{"compound": "hexagonal gallium nitride", "system": "nearest-neighbor Al_Ga–F_N pair, charge +1, spin 1/2, about Cs symmetry, nucleus: Ga with 3 N at 1.94 Å, with the most spin", "method": "DD-PBE0 on HSE06 geometries", "remark": "this charge is never the stable one; the isotropic part lacks core polarization", "isotropic ⁶⁹Ga hyperfine coupling a [MHz]": 1454, "axial ⁶⁹Ga hyperfine coupling b (A∥ = a + 2b) [MHz]": 77.4}